Computed values

1. a shorted capacitor of wurtzite Al0.67Sc0.33N (0001) between Pd(001) electrodes, 8 cation planes thick, ordered alloy with zigzag chains of the rarer cation, fcc Pd strained to fit the film, abrupt single-domain model: r²SCAN+rVV10 (remark: not checked against measurements) min. principal electrode strain for lattice matching to the film (tensile > 0) 2.2 %, maximum principal strain of the electrode matched to the film (tensile positive) 6.7 %
2. Si(111) slab with H atoms on the remaining surface sites, band of the symmetric Ge-H stretch of GeH3 bonded to Si (2 modes per cell) at the reacting site after the step Ge2H6(g) → GeH3* + GeH3* (at two neighbouring top atoms (bare Si and bare Si)), 1.2 nm² surface cell: rev-vdW-DF2 (remark: the product may have lower forms) mean internuclear distance r of the bonds taking part in the stretch 1.542 Å
3. clean TiN(100) slab, N atom (in C12H29N3Ta; bonded to 2 C and Ta) of the adsorbed product of the step Ta(NtBu)(NEt2)3 → Ta(NtBu)(NEt2)2* + NEt2*, adsorbed at a surface density of 0.86 × 10¹⁴ per cm²: r²SCAN ΔSCF on r²SCAN+rVV10 geometries (remark: its lab check passed, but had no case like this; the product may have lower forms; the hole is probably overscreened in this small cell) E_B(N 1s) (E_F = 0, calibrated to one experimental line) 399.18 eV, N 1s binding energy shift relative to the substrate peak 1.96 eV, final-state contribution to the N 1s core-level shift relative to the substrate peak 1.06 eV
4. bare monoclinic HfO2(001), C atom (in C5HF6O2; bonded to 3 F and C; C-F 1.34 to 1.35 Å, C-C 1.51 Å) of reacted hexafluoroacetylacetone (enol) (split into C5HF6O2 (on Hf and O) and H (on O)), coverage 0.95 per nm²: HSE06 ΔSCF on r²SCAN+rVV10 geometries (remark: its lab check passed, but had no case like this; the surface is metastable, as it has a lower form; other products may be lower) C 1s BE (vs. E_vac of the adsorbate-free surface, one-point calibration to experiment) 297.23 eV
5. Ru [P63/mmc], C-P pair (interstitial C and P on Ru's site), 96-site supercell, 1.74 Å apart, sharing no host neighbours, C beside 4 Ru: RPBE on rescaled r²SCAN geometries (remark: not checked against measurements; the interaction reaches far, so further shells and periodic images may matter) pair binding energy (positive when binding is favorable) 0.321 eV
6. an N vacancy near the interface of SiO2 on Si3N4 (model 2), 6.3 Å into the amorphous Si3N4 from interface 2, at a site bonded to 3 Si: DFT (r2SCAN) (remark: one site in one model; the same calculation in HSE06 missed its lab check) effective electron correlation energy, U_eff, of the defect in charge state +1 -0.09 eV, effective electron correlation energy, U_eff, of the defect in charge state 0 1.29 eV
7. gallium zinc oxide (amorphous, 1 Ga per 2 Zn), O atom (bonded to 1 Ga and 2 Zn at 1.88 to 1.89 Å), defect-free, melt-quenched sample 6: r²SCAN with semicore states (remark: such values missed their lab check; a learned potential made the glass; the sign means little, as η is near 1) nuclear quadrupole coupling constant C_Q of ¹⁷O 3.67 MHz
8. H3O⁺-mediated Si–N hydrolysis in the SiN_x cluster model Si(NH2)3-NH2 in aqueous acid, 2 added explicit waters, c(etchant) = 1 mol/L, along the associative path: ωB97M-V/SMD//B3LYP-D4 (remark: this method missed its lab check) G_rel of the reactant complex (RC) at 25 °C, with the infinitely separated reactants set to zero -34.4 kJ/mol, G(TS1) − G(separated reactants) for Si–O formation at 25 °C -22.3 kJ/mol, G_rel of the 1st intermediate (adduct, T = 25 °C, referenced to separated reactants) -33.1 kJ/mol, relative Gibbs energy of TS2 (3 H transfers, 25 °C, separated reactants = 0) -19.9 kJ/mol, second-intermediate free energy referenced to the free reactants (adduct, 25 °C) -103.6 kJ/mol, ΔG(separated reactants → Si-N cleavage TS3) at 25 °C -69.0 kJ/mol
9. the reaction W(CH3)6* → W(CH3)5* + CH3* on Si-terminated tetragonal WSi2(112) precovered with 4.8 CH3 per nm², 1.24 nm² cell: harmonic transition-state theory on optB88-vdW//rev-vdW-DF2 (remark: the same calculation in rev-vdW-DF2 missed its lab check on clean surfaces' barriers; the layer rearranges into a higher form than its reference, and a lower one may exist; may be too fast, as any rise to the separated fragments isn't counted) decadic logarithm of the forward rate coefficient in s⁻¹ at 200 °C 1.2, decadic logarithm of the forward rate coefficient in s⁻¹ at 300 °C 3.1, decadic logarithm of the forward rate coefficient in s⁻¹ at 400 °C 4.5, log10 of the reactive sticking coefficient at 300 °C, neglecting site blocking by the layer -9.5
10. F_O in amorphous In-Ga-Zn-O (In:Ga:Zn = 1:3:2), where the removed O had bonds to Ga (1.84 and 2.01 Å) and Zn (1.98 and 2.16 Å): HISS (remark: a learned potential made the glass; not checked against measurements; one site in one model) Fermi level, counted upwards from the conduction band minimum, at which the ion takes two electrons and parts into a neutral O vacancy and a distant ion (charge +1) -0.22 eV
11. anatase TiO2 [I41/amd], S migration by the interstitial mechanism, path: the lowest for long-range travel, charge +2: DFT (r2SCAN) (remark: not checked against measurements) migration barrier 1.14 eV, migration volume ΔV_m = ∂E_m/∂P 3.6 Å³, dE_m/dε for in-plane biaxial strain, (001) plane (ε > 0 in tension) 75 meV/%, min. dE_m/dε over orientations (uniaxial stress ∥ [100], tensile ε > 0) 4 meV/%, max. dE_m/dε over orientations (uniaxial stress ∥ [100], tensile ε > 0) 57 meV/%
12. MoN [No. 62], Ir_i diffusion, b < c < a: RPBE on r²SCAN geometries (remark: not checked against measurements; the perfect host can distort, which makes this less sure) energy barrier for migration parallel to [010] 2.07 eV, barrier to migration parallel to the (100) plane 2.33 eV, activation energy for migration in three dimensions 2.64 eV, solution energy at the highest saddle point, relative to bulk Ir 9.78 eV
13. Ir [Fm-3m], cleavage through a sheet of Ca on Ir sites in the (111) plane, 3.91 Ca per nm² or 1 per 4 primitive cells of the plane, neutral cell, cut between atomic planes 2.22 Å apart: DFT (r2SCAN) (remark: not checked against measurements) relaxed work of separation W_sep (both surfaces combined) 3.71 J/m²
14. SiBr3* → SiBr2* + Br* on Si-terminated HfSi(210) (b < c < a): rev-vdW-DF2 (remark: this method missed its lab check) activation energy from the adsorbed reactant 0.06 eV
15. clean Si(001)-(2×1) with a top layer of As, neutral Te atom on Si's site, 2.36 nm² supercell: r²SCAN+rVV10 (remark: this method missed its lab check; includes a rearrangement of the surface) segregation energy to the 3rd atomic layer from the 9th, under a dimer row (negative = energetically favored) -0.03 eV, segregation energy from layer 9 to layer 4 (between dimer rows), negative if favorable -0.23 eV
16. indium zinc oxide (amorphous, 5 In per 1 Zn), O atom (bonded to 1 In and 3 Zn at 1.97 to 2.29 Å), defect-free, melt-quenched sample 6: r²SCAN with semicore states (remark: such values missed their lab check; a learned potential made the glass) nuclear quadrupole coupling constant C_Q of ¹⁷O -1.04 MHz
17. ZnSe, Fe at an interstitial site, defect conc. 1E20/cm3, q = +1, 3 unpaired e⁻, excl. free-carrier scattering: PBEsol (partly with r²SCAN force constants) + T-matrix and Boltzmann transport (remark: the same calculation in r2SCAN missed its lab check on dopants that give free carriers; the defect's scattering is probably a little low; leaves out scattering by the defect's spin or reorientation) lattice thermal conductivity κ_L at 200 K 17.3 W/(m·K), lattice thermal conductivity κ_L at 400 K 9.33 W/(m·K), lattice thermal conductivity κ_L at 600 K 6.22 W/(m·K)
18. cubic diamond (C), substitutional O dopant, total magnetic moment 0 μB for q = 0 and 1 μB for q = -1: DFT (r2SCAN) (remark: the spin is unsure; may be a broken-symmetry spin state; such barriers missed their lab check, and real ones can be far lower) activation barrier for capture of an electron at charge 0, Marcus model 1.23 eV
19. amorphous SiO2 surface with 4.1 OH groups per nm², loss peak (mostly the O-H stretch of hydrogen-bonded OH bonded to Si) in the infrared difference spectrum (after less before, reacting groups only, field normal to the surface, 20 cm-1 line width) of the step O-H* + SiMe3(NC4H8) → O-SiMe2(NC4H8)* + CH4, 1.5 nm² surface cell: r²SCAN+rVV10 (remark: not checked against measurements; one small patch, and a learned potential made the glass; the product may have lower forms) infrared (IR) absorption intensity lost per simulation cell, as for one line of the same height 30 km/mol
20. GaP (F-43m) at a substitutional C doping level of 3.9×10²⁰ cm⁻³ (P-site dopant fraction x = 1.56%), neutral dopants in a periodic supercell, undoped r2SCAN lattice parameters, without SOC: TASK on r²SCAN geometries (remark: not checked against measurements) depth of E_F below the valence-band edge for rigid undoped-host bands with the same hole count 0.145 eV, D(E_F) for rigid bands of the pure host at matched hole density 4e+21 per eV per cm³
21. a-InGaZnO (In:Ga:Zn = 10:1:1), O atom (bonded to 3 In and 1 Zn; 3.24 Å from the defect) at interstitial H (charge +1; as a hydroxyl; nearest metals In at 2.5 Å, In at 2.6 Å, In at 2.6 Å, In at 2.8 Å and In at 3.1 Å): LAK on r²SCAN geometries (remark: such values missed their lab check; a learned potential made the glass; includes a lasting rearrangement of the glass) nuclear quadrupole coupling constant C_Q of ¹⁷O 1.95 MHz
22. bare Cu2O(111), S atom (bonded to H and C, and to Cu of the surface) of intact adsorbed EtSH, coverage 0.81 per nm²: r²SCAN ΔSCF on r²SCAN+rVV10 geometries (remark: its lab check passed, but had no case like this; another termination may be more stable; the surface is metastable, as it has a lower form; less sure, as electrons probably drifted into a level that the hole pulls down) S 2p3/2 BE (vs. E_vac of the adsorbate-free surface, one-point calibration to experiment) 169.39 eV
23. indium zinc oxide (amorphous, 1 In per 2 Zn), O atom (neighbours Zn at 1.97 Å (which has 4 O), Zn at 2.06 Å (5 O), In at 2.17 Å (6 O), Zn at 2.41 Å (4 O); 2.59 Å from the defect) at an O vacancy with one H 2.6 Å away (charge -1; as H on metal; the missing O was bonded to 2 In and 1 Zn; the metals nearest to the vacant site are Zn at 1.7 Å, In at 1.7 Å, In at 1.9 Å, In at 3.2 Å and Zn at 3.7 Å): DFT (r2SCAN) (remark: such values missed their lab check; a learned potential made the glass; metals trap two of the electrons, and in HSE06 such forms are almost never as stable as charge +1) nuclear quadrupole coupling constant C_Q of ¹⁷O -3.16 MHz, asymmetry parameter η of the electric field gradient tensor 0.81
24. bixbyite In2O3 [Ia-3], Pt on In's site, S6-symmetric In site, charge +2, 1 unpaired electron, no free-carrier scattering, 1e20 defects/cm³: r²SCAN + T-matrix and Boltzmann transport (remark: this method missed its lab check on dopants that give free carriers; the defect's scattering is probably a little low; leaves out scattering by the defect's spin or reorientation; sensitive to a small gap between the defect's levels) κ_L (300 K, defect IFC perturbation only) 12.4 W/(m·K)
25. unmodified NiAl (110) surface, ordered monolayer of the phosphonic acid C6H2F5O3P (R-PO(OH)2 → RPO3H* + ½ H2, R = pentafluorophenyl), areal density 2.89 nm⁻², 1-molecule supercell: BEEF-vdW on rev-vdW-DF2 geometries (remark: this kind of calculation missed its lab check; such changes were mostly too negative) work function difference (coated minus uncoated) -0.33 eV
26. TS of the protolysis SiH2Cl2(g) + CH3CH2OH(g) → SiH2ClOCH2CH3(g) + HCl(g), singlet pathway: ωB97X-D3(BJ) r_H–Cl (forming bond) 1.72 Å, Mayer's bond order for the nascent hydrogen-chlorine bond 0.38
27. SiC [F-43m], interstitial N at the Si core of the 90° Shockley partial, Burgers vector 1/6⟨112⟩, line along ⟨110⟩, glide plane (111), core structure: glide set, with the double-period reconstruction, one defect per 12.3 Å of line: DFT (r2SCAN) (remark: not checked against measurements) core-site defect level (+1/0) above bulk E_v 1.51 eV, +3/+1 charge-state transition energy in the bulk crystal, away from the dislocation, referenced to the bulk valence band edge 0.54 eV, +1/0 charge-state transition energy in the bulk crystal, away from the dislocation, referenced to the bulk valence band edge 0.74 eV
28. a Si dangling bond (backed by three O) with added H near the interface of SiO2 on Si(001) under 1.5% biaxial compression, 3.3 Å into the amorphous SiO2 from interface 2: hybrid DFT (HSE06) (remark: one site in one model; a lower structure may be missing; this method missed its lab check) passivation reaction energy ΔE_r (products minus reactants, H2 molecules as the atom reservoir, E_F at mid-gap of Si) -1.97 eV
29. aqueous [Co(SO4)2(H2O)4]⁻, octahedral, singlet, ligand bound by 2 sulfuryl O; ligand, in any protonation state: sulfate: ωB97M-V/SMD//B3LYP-D4 with 12 explicit outer waters total charge on the outer waters from IAO population analysis 0.08 e
30. cubic BN, native B interstitial, total magnetic moment 1 μB for q = +2 and 0 μB for q = +1: DFT (r2SCAN) (remark: one charge is never the lowest (negative U); such energies were too low in their lab check) vertical emission energy for radiative capture of an electron by the defect in charge state +2 1.68 eV, vertical valence-band-to-defect transition energy, initial charge +2 3.32 eV
31. beta-Ga2O3 [No. 12], Hf–O defect pair (Hf_Ga–O_i), q = +1, 6-coordinate Ga and 3-coordinate O sites, point group C1: DFT (r2SCAN) bond length r(O–O) in the defect center 1.529 Å, net μ_spin 0 μB
32. protonolysis reaction ReCl5(g) + H2O2(g) → Re(OOH)Cl4(g) + HCl(g): PBE0-D3(BJ)//ωB97X-D3(BJ) (remark: the same calculation in ωB97M-V missed its lab check on transition metals' reaction enthalpies; strong spin-orbit coupling is left out) enthalpy of reaction at 298 K -20.7 kJ/mol